The complex formed by a Ge-for-La substitution and an O vacancy in hexagonal La2O3 (charge 0, spin 1/2, on the O site with 4 La at a mean 2.39 Å, about Cs symmetry, nucleus: O with 4 La at 2.32 to 2.57 Å, part of the defect, 3.39 Å from the atom with the most spin) was studied in HSE (remark: this charge is never the stable one), where its oxygen-17 hyperfine interaction tensor eigenvalue closest to zero equals -3.99 MHz, its ¹⁷O A-tensor eigenvalue of intermediate magnitude equals -4.12 MHz, its largest-magnitude principal value of the ¹⁷O hyperfine tensor equals -10.5 MHz and its core-polarization contribution to the ¹⁷O isotropic hyperfine coupling constant equals 1.59 MHz.
An O atom (bonded to 1 Ga and 2 Zn; to 2 Ga and 2 Zn without the defect; 3.14 Å from the defect) at interstitial H (charge -1; as a hydroxyl; nearest metals Zn at 2.4 Å, Zn at 2.5 Å, Zn at 2.6 Å, Zn at 2.6 Å and Ga at 3.2 Å) in amorphous gallium zinc oxide with an atomic Ga:Zn ratio of 1:2 was studied in r²SCAN (remark: not checked against measurements; a learned potential made the glass; metals trap two of the electrons, and in HSE06 such forms are almost never as stable as charge +1; includes a lasting rearrangement of the glass; without the cell's charged background, about 0.2 eV higher per unit of positive charge; with the core hole its sign may differ), where its initial-state O 1s core-level binding energy shift relative to the O average in the defect-free film equals -0.34 eV and its initial-state ΔBE(O 1s) vs. the same atom without the defect equals -0.29 eV.
An Au substitutional in alpha-Ge (at the measured lattice, charge 0, spin 1/2, about Cs symmetry, nucleus: Ge with 4 Ge at 2.44 to 2.45 Å, 2.44 Å from the atom with the most spin, mean of 2 alike) was studied in HSE (remark: sensitive to the k-mesh; rough, as it's sensitive to the k-mesh; the isotropic part lacks core polarization), where its a_iso(⁷³Ge) equals -6.22 MHz and its ⁷³Ge dipolar hyperfine constant T (A∥ = a_iso + 2T) equals -2.38 MHz.
The reaction O-Zr(NMe2)3* → O-ZrH(NMe2)2* + MeN=CH2 (β-hydride elimination; following O-H* + Zr(NMe2)4 → O-Zr(NMe2)3* + HNMe2; the grafted Zr is bonded to two O of the surface) on hydroxylated m-ZrO2(-111) slab carrying 4.5 bridging OH groups per square nanometre (1.33 nm² supercell) was studied in r²SCAN+rVV10 (remark: not checked against measurements), where its reaction energy ΔE with the products at infinite separation equals 2.54 eV, its ΔE_rxn to the separated products at the best site found equals 2.29 eV, its energy change to the adsorbed products, before desorption equals 1.70 eV and its energy cost of releasing the product molecule from the surface into the gas phase equals 0.84 eV.
Within r²SCAN on HSE06 geometries, the complex formed by a Mg-for-B substitution and a N vacancy in hexagonal BN (at the measured lattice, charge -1, spin 1/2, about Cs symmetry, nucleus: Mg with 3 N at 1.91 to 2.34 Å, part of the defect, 2.36 Å from the atom with the most spin) is found to have a magnesium-25 quadrupole coupling constant eQV_zz/h of 18.0 MHz and a Voronoi spin population of the atom of 0.083 electrons.
Within LC-ωPBE-D3(BJ)/SMD//B3LYP-D4, the aqueous cleavage of the Si-N bond of SiCl(OH)2-NHSiH3 (a cluster model of nitride with leftover Cl) by H2PO4⁻ (associative pathway, 3 additional explicit waters, etchant concentration 1 mol/L) (remark: this method missed its lab check) is found to have a Gibbs free energy of association of the separated reactants into the reactant complex at 25 °C of 6.3 kJ mol⁻¹, a Gibbs free energy of the first transition state (Si-O bond formation) relative to the separated reactants at 25 °C of 15.6 kJ mol⁻¹, a Gibbs free energy of the first intermediate (adduct) relative to the separated reactants at 25 °C of 1.5 kJ mol⁻¹, a G(TS2) − G(separated reactants) for H transfer at 25 °C of 24.0 kJ mol⁻¹, a Gibbs free energy change from the separated reactants to the second intermediate, an adduct, at 25 °C of -11.4 kJ mol⁻¹ and a free energy of the third transition state (Si-N bond breaking) with respect to the isolated reactants at 25 °C of 10.6 kJ mol⁻¹.
Within LAK ΔSCF on r²SCAN geometries, the metal atom (of those within 4 Å) whose 1s level changes most at interstitial H (charge +1) in amorphous oxide with a metal composition of In:Ga:Zn = 3:2:1 (remark: not checked against measurements; a learned potential made the glass; without the cell's charged background, about 0.2 eV higher per unit of positive charge; some sites include a lasting rearrangement of the glass) is found to have a mean Ga 2p core-level binding-energy shift over 16 Ga sites (relative to the Ga mean in the defect-free film) of 0.20 eV, a Ga 2p XPS binding-energy shift from the element's average in the defect-free film (lowest of 16 sites occupied by Ga) of -0.38 eV, a Ga 2p core-level shift (CLS) from the mean Ga 2p BE of the defect-free film, maximum across the 16 sites that are Ga of 0.64 eV, a ΔEB(Ga 2p) relative to the Ga average in the defect-free film (mean of the 12 sites coordinated to 4 O) of 0.21 eV, a ΔEB(Ga 2p) relative to the Ga average in the defect-free film (mean of the 4 sites coordinated to 5 O) of 0.15 eV and a mean In 3d core-level binding-energy shift over 12 In sites (relative to the In mean in the defect-free film) of 0.23 eV.
Within PBEsol ΔSCF on r²SCAN+rVV10 geometries, an N atom (in C6H18N3V; bonded to 2 C and V; one of 3 alike) of the adsorbed product of the step O-H* + V(NMe2)4 → O-V(NMe2)3* + HNMe2 on OH-terminated α-cristobalite SiO2(101) bearing 4.9 single Si–OH groups per square nanometer (0.61 nm⁻² coverage) (remark: its lab check passed, but had no case like this; the product may have lower forms) is found to have a N 1s binding energy (referenced to the vacuum level of the adsorbate-free surface, calibrated to one measured line) of 403.69 eV.
Within HSE, a Be-for-Al substitution in 2H-AlN (charge 0, spin 1/2, about C3v symmetry, nucleus: N with 4 Al at 1.89 to 1.90 Å, 2.88 Å from the atom with the most spin, mean of 3 alike) is found to have a Np↑ − Np↓ in the atom's PAW sphere of 0.031 electrons.
interphase-boundary diffusion of Zr along coincidence-matched Rh(111)/O-terminated α-quartz SiO2(0001) (surface cell ratio 13:4, misorientation 13.9°, ε1 = -1.5% and ε2 = -1.5% in SiO2) was studied in RPBE (remark: the same calculation in r2SCAN missed its lab check; an idealized interface; metastable, as the host can rebuild around the defect), where its substitutional zirconium–rhodium vacancy pair energy relative to the most stable zirconium state there equals 1.05 eV and its relative energy of the Zr interstitial or interstitialcy, referenced to the most stable Zr state there equals 1.30 eV.
Vacancy-assisted Cd migration in NiSi2 [Fm-3m, #225] (Si sublattice, paired with V_Si, rich limits at the elemental references or the onset of spontaneous vacancy formation, other compounds not considered) was studied in PBEsol on r²SCAN geometries (remark: the same calculation in r2SCAN missed its lab check; an upper bound; diffusion in real samples may be far faster), where its activation energy of diffusion with equilibrium vacancies, Ni-rich equals 1.32 eV and its activation energy of diffusion with equilibrium vacancies, Si-rich equals 2.00 eV.
Within HISS + transition-state theory with a kT/h prefactor, an O vacancy near the interface of HfSiO4 on Si(001) (0.4 Å into the amorphous HfSiO4 from interface 1, the upper (001) face of Si against HfSiO4, total charge +2, reaction: H in the O vacancy + H on a nearby anion → the vacancy + H2) (remark: one path at one site in one model; the reactants have a lower arrangement; not checked against measurements) is found to have a log10 of the zero-point-energy-corrected forward reaction frequency in Hz (s⁻¹) at 125 °C of 1.2 and a log10 of the zero-point-energy-corrected forward reaction frequency in Hz (s⁻¹) at 400 °C of 6.2.
Within ωB97M-V/C-PCM//B3LYP-D4, Si(OH)3–OSi(OSiH3)3 + H3O⁺(aq) (Si–O acid hydrolysis, SiO2 cluster model) (associative pathway, 3 additional explicit waters, etchant concentration 1 mol/L) (remark: this method missed its lab check; probably too high, as the hydronium must stay beside the bond) is found to have a Δ‡G at 25 °C (greatest increase from the reactants or any preceding local minimum) of 89.2 kJ mol⁻¹ and a common logarithm of the transition-state theory (TST) rate per bond per second in 1 molar etchant at 25 °C of -2.8.
Cleavage through a sheet of interstitial B in the (100) plane of TiN [Fm-3m] (2.79 B per nm² or 1 per 4 primitive cells of the plane, neutral cell, cut between atomic planes 2.12 Å apart, with Ti and N outermost on both sides) was studied in RPBE on rescaled r²SCAN geometries (remark: not checked against measurements; may be of another magnetic state), where its relaxed ΔW_sep per B atom (bulk-to-surface E_seg, negative if embrittling) equals -2.80 eV, its relative change in relaxed W_sep vs. the pure crystal equals -60.0 % and its relaxed cleavage energy (sum over both faces) equals 0.817 J m⁻².
Within ωB97X-D3(BJ), the transition state of the gas-phase silylation W((CH3)3CN)2(N(CH3)2)2 + Si2H6 → W((CH3)3CN)2(N(CH3)2)(SiH3) + SiH3N(CH3)2 (on the singlet potential energy surface) is found to have a length of the W-N bond being cleaved of 2.18 angstrom, an order of the breaking tungsten-nitrogen bond from Mayer analysis of 0.50, a breaking Si–Si bond length of 2.51 angstrom, a Mayer BO (Si-Si, breaking) of 0.68, a r_W–Si (forming bond) of 2.81 angstrom and a Mayer bond order of the incipient W···Si bond of 0.47.
the gas-phase dissociative ionization e⁻ + CoH(cod) → CoH⁺ + cod + 2 e⁻ (cod: 1,5-cyclooctadiene) was studied in B2GP-PLYP-D3(BJ)//ωB97X-D3(BJ) (remark: not checked against measurements; a ground state's spin is unsure; spin-contaminated; an electronic state is unsure), where its 0 K thermochemical limit for the reaction equals 9.18 eV.
SiBr2 on a tetragonal MoSi2(110) surface terminated by both Mo and Si atoms was studied in rev-vdW-DF2 (remark: some starts fell apart, so it may be short-lived), where its smallest bond length between Br of the adsorbate and Mo of the surface equals 2.62 angstrom, its shortest bond between an Si atom of the adsorbate and an Si atom of the surface equals 2.37 angstrom, its smallest bond length between Si of the adsorbate and Mo of the surface equals 3.18 angstrom and its adsorbate Br–Si bond length equals 2.63 angstrom.
the reaction WOF4(g) + 2 HCHO(g) → W(s) + CO2(g) + CO(g) + 4 HF(g) was studied in rev-vdW-DF2 (remark: this method missed its lab check, putting depositions too far uphill), where its electronic energy change of the reaction, ΔE equals 2.14 eV, its reaction free energy ΔG(T = 200 °C, pi = 1 bar for each gas) equals 0.27 eV, its reaction free energy ΔG(T = 300 °C, pi = 1 bar for each gas) equals -0.12 eV and its reaction free energy ΔG(T = 400 °C, pi = 1 bar for each gas) equals -0.50 eV.
An O atom (bonded to 3 In and 1 Zn; 3.86 Å from the defect) at an O vacancy (charge 0; the missing O was bonded to 2 In, 1 Ga and 1 Zn; nearest metals In at 1.7 Å, In at 1.9 Å, Zn at 2.6 Å, Ga at 3.2 Å and Ga at 3.3 Å) in amorphous oxide with a metal composition of In:Ga:Zn = 5:1:3 was studied in r²SCAN (remark: such values missed their lab check; a learned potential made the glass; the sign means little, as η is near 1), where its electric quadrupole coupling constant C_Q of the O-17 nucleus equals -3.43 MHz and its EFG asymmetry parameter η equals 0.96.
a near-interface C dangling bond (three C–Si back bonds) in Al2O3/4H-SiC(0001) after F addition (1.0 Å deep in 4H-SiC, interface 2, C-face (000-1) 4H-SiC/Al2O3) was studied in r²SCAN (remark: one site in one model; the site was built around H, so may be tight; a lower structure may be missing; involves a charge that breaks a bond of the interface's own; not checked against measurements), where its E_bind(F) (isolated-atom reference, exothermic positive, EF at midgap of 4H-SiC) equals 5.47 eV.
Within r²SCAN+rVV10, zinc blende GaN with Be on 4.17% of the cation sites and Zr on 4.17% of the cation sites (stress-free, one quasi-random Ga44Be2Zr2N48 cell) is found to have a mean qB(Ga) of 1.65 e, a mean qB(Zr) of 2.29 e, a mean qB(Be) of 1.73 e and a mean qB(N) of -1.68 e.
B_C near the interface of SiO2 with the polar (0001) and (000-1) faces of 4H-SiC (1.3 Å into the 4H-SiC from interface 1, the Si face, (0001), of 4H-SiC against SiO2, at a site bonded to 4 Si, Fermi level at the VBM of 4H-SiC, against α-rhombohedral B and graphite) was studied in HISS (remark: one site in one model; not checked against measurements), where its formation energy, charge state 0 equals 2.65 eV and its formation energy, charge state -1 equals 3.56 eV.
Within HSE, tetragonal (P42/nmc) HfO2 with Eu on 18.8% of the cation sites and compensating vacancies on 4.69% of the O sites (stress-free, one quasi-random Hf26Eu6O61 cell) (remark: the same calculation in r2SCAN+rVV10 missed its lab check; the tetragonal cell is distorted, and is tetragonal only on average; nearer to cubic than to tetragonal) is found to have an average clamped static dielectric constant of 25.4, a minimum principal static dielectric constant (clamped, constant strain) of 22.6, an intermediate principal clamped static permittivity ε^S of 25.0 and a largest eigenvalue of the static dielectric tensor at fixed strain of 28.6.
A surface Si atom (bonded to 3 N, and to F of the adsorbate; 0.2 Å below the adsorbate-free surface's top heavy atom; one of 3 alike) beside reacted ClF3 (split into Cl (on N) and 3 × F (on Si)) on bare β-Si3N4(0001) (coverage 0.67 per nm²) was studied in PBEsol ΔSCF on r²SCAN+rVV10 geometries (remark: its lab check passed, but had no case like this; the surface is metastable, as it has a lower form; other products may be lower), where its Si 2p3/2 binding energy (referenced to the vacuum level of the adsorbate-free surface, calibrated to one measured line) equals 106.68 eV and its ΔBE(Si 2p3/2) vs. the substrate peak equals -0.05 eV.